Computed values

compound & symmetry & case & theory & remark & result & observed \\
\hline
SnPtS$_2$Se$_2$ & C2/m, #12 & nanosheet, 2 monolayers & LDA & - & calculated band gap 0.58 eV & - \\
NaBi$_2$NbO$_6$(010) surface & P2$_1$/c, #14 & 6.0 Å thick layer & r2SCAN & - & electron affinity 2.84 eV & - \\
SrAu$_6$Ge(11-20) surface & R-3m, #166 & 6.9 Å thick layer & r2SCAN & - & work function 4.67 eV & - \\
TiNi5Cu2 & I4/mmm & (100) surface, 5.4 Å film & HSE06 & doubtful: it includes the strain energy of another functional's geometry & surface energy 2.15 J/m2 & - \\
Pb4 S1 Se1 Te2 & Cm & - & PBEsol & - & elastic Debye temperature 194.0 K & - \\
In$_3$Ga$_3$AlP$_7$ & R3m, #160 & cadmium substituting for indium (site 3 of 3), sublattice concentration 1/9 & PBEsol & doubtful: it relaxed to a cell whose proportions differ from the given one's by over 8% & net spin moment of the cell 0.414 μB; largest spin moment on one atom 0.038 μB & - \\
Ba$_2$SrNBi & P2/m, #10 & - & HSE06 & - & calculated widest gap near the Fermi level 0.266 eV; calculated gap between filled and empty levels 0.266 eV & - \\
SbAs$_2$Se$_6$(010) surface & C2/c, #15 & 10.4 Å thick layer & r2SCAN & doubtful: it includes the strain energy of another functional's geometry & surface energy 0.13 J/m2 & - \\
La$_2$Sn$_2$O$_7$ (lanthanum stannate) & Fd-3m, #227 & praseodymium substituting for lanthanum, sublattice concentration 1/8 & HSE06 & doubtful & calculated widest gap near the Fermi level 3.472 eV & undoped La2Sn2O7 (pyrochlore, Fd-3m): band gap 4.3 eV \\
ZrNbW2N4 & P-6m2 & neutral N vacancy (next to 3 W and 3 Zr), 32-atom cell & r2SCAN-L & - & density of states within about 0.4 eV of the Fermi level 0.333 states/eV per atom & - \\
SnS (stannous sulfide) & P2$_1$2$_1$2$_1$, #19 & (001) surface, 8.3 Å thick layer & PBEsol & doubtful: the cells may differ in a second way, such as a distortion that only some of them made, so their differences needn't come from the stated change & ionization energy 4.99 eV & SnS (Pnma): ionisation energy 4.71 eV (single crystal, 300 K, XPS) \\
BaCaRh$_2$Ge$_2$ & P4mm, #99 & neutral vacancy on the rhodium sublattice, 24-site supercell & r2SCAN & - & mean outward shift of the defect site's first shell of neighbours -0.215 Å; largest shift of a host atom 0.272 Å & - \\
Fe$_7$Ni$_3$(100) surface & C2/m, #12 & 12.6 Å thick layer & r2SCAN & - & density of states within about 0.2 eV of the Fermi level 0.862 states/eV per atom; spin polarisation near the Fermi level -68.60 %; largest spin moment on one atom 3.104 μB & - \\
MgLaSn2 & I-42m & Zn substituting for Mg, 1 in 8 & r2SCAN & - & density of states within about 0.4 eV of the Fermi level 0.283 states/eV per atom & - \\
CaNi$_2$P$_4$(010) surface & Fddd, #70 & 9.2 Å thick layer & HSE06 & - & calculated band gap 0.00 eV & - \\
cubic double perovskite strontium aluminum tantalate & - & gallium substituting for tantalum, sublattice concentration 1/4 & r2SCAN & - & substitution energy 8.58 eV & - \\